PBE0-D3(BJ) predicts that gaseous Mg(vinyl)2 has a dipole moment of 0.21 D, a HOMO energy of -6.78 eV, a theoretical HOMO-LUMO gap of 6.12 eV, a zero-point energy of 214.3 kJ/mol, a standard entropy at 298 K of 361 J/(mol K) and a harmonic wavenumber of the strongest infrared band of 638 cm-1.